A Ga atom (neighbours O at 1.79, 1.84 and 1.91 Å; nearest metal Ga at 2.85 Å; 1.88 Å from the defect) with the most spin in its sphere at an O vacancy (charge +1; the missing O was bonded to 2 Ga; nearest metals Ga at 1.7 Å, Ga at 1.9 Å, Ga at 2.6 Å, In at 3.3 Å and In at 3.6 Å) in amorphous In-Ga oxide (In:Ga = 1:2) was studied in HSE06 on r2SCAN geometries (remark: a learned potential made the glass; this form is never the stable one in HSE06), where its local s spin magnetization inside the PAW sphere equals 0.063 electrons, its spin-up minus spin-down p occupancy of the atom's PAW sphere equals 0.098 electrons and its local d spin magnetization in the PAW sphere equals 0.012 electrons. ullmannite-type PdSbS (at the r2SCAN equilibrium geometry) was studied in HSE06, where its G/A (ballistic) across (001) equals 0.200 ×10¹⁵ S/m², its G/A (ballistic) across (110) equals 0.191 ×10¹⁵ S/m² and its G/A (ballistic) across (111) equals 0.189 ×10¹⁵ S/m². N migration by the interstitial mechanism in Zr (space group P63/mmc) (in the fastest direction, nearly isotropic) was studied in r2SCAN + harmonic transition-state theory (remark: this method missed its lab check on diffusivities), where its log₁₀[D(100 °C)/(m² s⁻¹)] equals -39.1, its log₁₀[D(400 °C)/(m² s⁻¹)] equals -24.4, its log₁₀[D(800 °C)/(m² s⁻¹)] equals -17.5, its apparent activation energy of the diffusion coefficient at 400 °C equals 2.45 eV and its log10 of the diffusion pre-exponential factor D0 (m²/s) at 400 °C equals -6.0. Within LDA, rutile-phase TiO₂ in which, per 8 formula units, N occupies 2 of the O sites and 1 O site is left empty (lowest-energy config. found, stress = 0, s.g. Imm2, ideal-rutile axes a ≤ b) (remark: not checked against measurements; undoped rutile TiO2 comes out much too soft; includes local shifts around the defects) is found to have an average a-axis polar displacement of titanium atoms of 0.020 Å, an avg. Ti polar shift ∥ b of 0.020 Å, a mean Ti polar displacement along the c axis of 0.000 Å and an ionic polarization calculated from formal charges of 7.2 μC/cm².